Calculations on interstitial Zr (Zrᵢ) in monoclinic zirconium dioxide (space group P2₁/c, no. 14) (charge -1, spin 1/2, about C1 symmetry, nucleus: Zr with 6 O at 2.13 to 2.48 Å and 2 Zr at 2.63 to 2.67 Å, part of the defect, 2.67 Å from the atom with the most spin) with hybrid DFT (HSE06) (remark: hardly checked against measurements for such a metal; much of the isotropic part may be the PAW potential's error; the isotropic part is numerically unsure by about 3 MHz; the orbital term is left out, and may be large; the isotropic part lacks core polarization) yield a smallest-magnitude principal value of the ⁹¹Zr hyperfine tensor of -47.4 MHz, a zirconium-91 principal hyperfine coupling (intermediate in magnitude) of -56.5 MHz and a zirconium-91 principal hyperfine coupling (largest in magnitude) of -135 MHz.